First-principles data

Hf2ON2 in Iba2, Sc on Hf's site / r²SCAN, against HSE06's band edges / acceptor transition level relative to the valence band maximum: 0.24 eV / depth of the defect's deepest level from the nearer band edge: 0.24 eV
antifluorite K₂Se in Fm3̄m, potassium monovacancy / r²SCAN+rVV10, against HSE06's band edges / acceptor transition level relative to the valence band maximum: 1.23 eV / depth of the defect's deepest level from the nearer band edge: 1.23 eV
AgBiW2O8 in I-4, Nb on W's site / r²SCAN, against HSE06's band edges / acceptor transition level relative to the valence band maximum: 0.79 eV / depth of the defect's deepest level from the nearer band edge: 0.79 eV
KTlBr₂ in R3̄m, interstitial hydrogen / r²SCAN+rVV10, against HSE06's band edges / acceptor transition level relative to the valence band maximum: 2.06 eV / depth of the defect's deepest level from the nearer band edge: 2.05 eV
YAgTe₂ in P3m1, silver monovacancy / a hydrogen-like model (on r²SCAN's band mass) / acceptor transition level relative to the valence band maximum: 0.03 eV / depth of the defect's deepest level from the nearer band edge: 0.03 eV
IrTaO₄ in I4₁md, tantalum-site titanium / a hydrogen-like model (on r²SCAN's band mass) (remark: a hydrogen-like estimate) / acceptor transition level relative to the valence band maximum: 0.03 eV / depth of the defect's deepest level from the nearer band edge: 0.03 eV
PbTiO₃ in R3m, titanium-site aluminum / r²SCAN, against HSE06's band edges / acceptor transition level relative to the valence band maximum: 0.04 eV / depth of the defect's deepest level from the nearer band edge: 0.04 eV
Bi₃Rh₃W₅O₂₄ in P1, tungsten-site niobium / r²SCAN, against HSE06's band edges / acceptor transition level relative to the valence band maximum: 0.51 eV / depth of the defect's deepest level from the nearer band edge: 0.51 eV
Zr₂ON₂ in Iba2, zirconium-site scandium / r²SCAN, against HSE06's band edges / acceptor transition level relative to the valence band maximum: 0.22 eV / depth of the defect's deepest level from the nearer band edge: 0.22 eV
BiIrWO₆ in Pna2₁, tungsten-site niobium / r²SCAN, against HSE06's band edges / acceptor transition level relative to the valence band maximum: 0.23 eV / depth of the defect's deepest level from the nearer band edge: 0.23 eV
Ba₂RhTaO₆ in Fm3̄m, barium-site potassium / r²SCAN, against HSE06's band edges / acceptor transition level relative to the valence band maximum: 0.38 eV / depth of the defect's deepest level from the nearer band edge: 0.38 eV